First-principles data

formula; symmetry; experiment; theory; result
TiMo₃N₄; P3̄m1; -; r2SCAN; "density 8.223 g/cc; mean nearest-neighbor separation 2.153 Å; a-axis length 2.850 Å; unit-cell edge length c 11.25 Å; average of the 6 shortest interatomic distances from the Ti site 2.158 Å"
Mg₄SnSe₂Te₃; R3m; -; r2SCAN; "density 4.981 g/cc; mean nearest-neighbor separation 2.904 Å; a-axis length 4.128 Å; unit-cell edge length c 51.28 Å; average of the 6 shortest interatomic distances from the Mg site 2.887 Å"
MgNbAl4; F-43m; -; PBEsol; "density 3.754 g/cc; mean nearest-neighbor separation 2.747 Å; a-axis length 7.358 Å; average of the 16 shortest interatomic distances from the Mg site 3.085 Å"
Na₂AcYTeS₃; Pm; -; r2SCAN; "density 4.481 g/cc; mean nearest-neighbor separation 2.859 Å; a-axis length 7.276 Å; lattice constant b 4.269 Å; unit-cell edge length c 7.554 Å; cell angle beta (conventional cell) 112.3 °"
Mg2AuAs; Fm-3m; -; r2SCAN; "density 7.200 g/cc; mean nearest-neighbor separation 2.885 Å; a-axis length 6.662 Å; average of the 8 shortest interatomic distances from the Mg site 2.885 Å"
LuNbO₄; Cmc2₁; -; r2SCAN; "density 7.063 g/cc; mean nearest-neighbor separation 1.980 Å; a-axis length 3.788 Å; lattice constant b 15.38 Å; unit-cell edge length c 5.359 Å; average of the 9 shortest interatomic distances from the Lu site 2.563 Å"
Ga2AlP3; P3m1; -; HSE06; "density 3.509 g/cc; mean nearest-neighbor separation 2.366 Å; a-axis length 3.858 Å; unit-cell edge length c 19.05 Å; average of the 4 shortest interatomic distances from the P site 2.369 Å"
K₂AgSb; Cmcm; -; r2SCAN; "density 3.731 g/cc; mean nearest-neighbor separation 3.141 Å; a-axis length 10.49 Å; lattice constant b 8.337 Å; unit-cell edge length c 6.267 Å; average bond length from K to its 15 closest atoms 3.903 Å"
MgScAu2; P4/mmm; -; r2SCAN; "density 10.37 g/cc; mean nearest-neighbor separation 2.887 Å; a-axis length 3.316 Å; unit-cell edge length c 6.746 Å; min. NN distance for Au 2.885 Å"
ordered GaSe₀.₅S₀.₅; P1; -; r2SCAN+D3(BJ); "density 4.494 g/cc; mean nearest-neighbor separation 2.364 Å; a-axis length 6.364 Å; lattice constant b 6.364 Å; unit-cell edge length c 8.189 Å; average bond length from S to its 3 closest atoms 2.338 Å"
SrEuCu₂As₂; P3̄m1; -; PBEsol; "density 6.860 g/cc; mean nearest-neighbor separation 2.661 Å; a-axis length 4.170 Å; unit-cell edge length c 8.303 Å; average of the 12 shortest interatomic distances from the Eu site 3.118 Å"
ordered GaSb₀.₃₇₅As₀.₆₂₅; I4̄m2; -; r2SCAN; "density 5.391 g/cc; mean nearest-neighbor separation 2.503 Å; a-axis length 8.266 Å; unit-cell edge length c 11.70 Å; average bond length from As to its 4 closest atoms 2.492 Å; average bond length from Sb to its 4 closest atoms 2.601 Å"
Lu₄Al₃N₇; R3m; -; PBEsol; "density 9.445 g/cc; mean nearest-neighbor separation 2.205 Å; a-axis length 3.158 Å; unit-cell edge length c 53.69 Å; average of the 6 shortest interatomic distances from the Lu site 2.294 Å"
Ca₂YCu₃; P4/mmm; -; r2SCAN; "density 4.589 g/cc; mean nearest-neighbor separation 2.985 Å; a-axis length 3.522 Å; unit-cell edge length c 10.49 Å; mean first-shell distance at the Cu site 3.190 Å"
CuGe4SSe4; R3m; -; PBEsol; "density 5.562 g/cc; mean nearest-neighbor separation 2.534 Å; a-axis length 3.791 Å; unit-cell edge length c 50.51 Å; average of the 3 shortest interatomic distances from the Cu site 2.201 Å"
SnSe; I4/m; SnSe (orthorhombic distorted rock salt, Pnma): density = 6.18 g/cm³ (300 K); r2SCAN+rVV10; "density 5.048 g/cc; mean nearest-neighbor separation 2.701 Å; a-axis length 11.56 Å; unit-cell edge length c 3.893 Å; average bond length from Sn to its 3 closest atoms 2.749 Å"
NaCdI₃; C2/m; -; rVV10; "density 4.674 g/cc; mean nearest-neighbor separation 2.988 Å; lattice constant b 4.508 Å; average of the 4 shortest interatomic distances from the Na site 3.147 Å"
CoIn2; I4/mcm; CoIn2 (CuMg2 type, Fddd): density = 8.68 g/cm³; PBEsol; "density 8.752 g/cc; mean nearest-neighbor separation 2.650 Å; a-axis length 6.233 Å; unit-cell edge length c 5.637 Å; average of the 15 shortest interatomic distances from the In site 3.190 Å"
Li2SOH2; Pmn21; -; HSE06; "density 1.594 g/cc; mean nearest-neighbor separation 1.434 Å; a-axis length 5.507 Å; lattice constant b 4.724 Å; unit-cell edge length c 5.122 Å; average O nearest-neighbor distance 0.964 Å"
CaMgSe₂; P4/mmm; -; r2SCAN; "density 3.917 g/cc; mean nearest-neighbor separation 2.866 Å; average bond length from Mg to its 6 closest atoms 2.867 Å; average bond length from Ca to its 6 closest atoms 2.867 Å"
HfTiMoNi; P4mm; -; r2SCAN; "density 10.00 g/cc; mean nearest-neighbor separation 2.704 Å; a-axis length 3.196 Å; unit-cell edge length c 6.193 Å; average of the 14 shortest interatomic distances from the Ni site 2.917 Å"
Cd₄BeSeTe₄; R3m; -; HSE06; "density 5.546 g/cc; mean nearest-neighbor separation 2.665 Å; a-axis length 4.443 Å; unit-cell edge length c 55.06 Å; average of the 4 shortest interatomic distances from the Be site 2.595 Å"
HfTi₂SnC₄; P3m1; -; r2SCAN; "density 6.369 g/cc; mean nearest-neighbor separation 2.076 Å; a-axis length 3.527 Å; unit-cell edge length c 10.67 Å; average of the 4 shortest interatomic distances from the Sn site 2.168 Å"
Ta₂Ge; I4/mmm; -; r2SCAN; "density 14.16 g/cc; mean nearest-neighbor separation 2.815 Å; a-axis length 3.424 Å; unit-cell edge length c 8.695 Å; average of the 10 shortest interatomic distances from the Ge site 2.834 Å"